formula, space group, theory, N(E) within ~0.2 eV of EF [states/eV per atom], VRH shear modulus G [GPa], E_Hill [GPa], elastic stiffness coefficient c11 [GPa], elastic stiffness coefficient c12 [GPa], elastic stiffness coefficient c13 [GPa]
TaNbC, "P3m1, No. 156", r²SCAN, 0.246, 133.6, 340.7, 460.8, 160.9, 134.1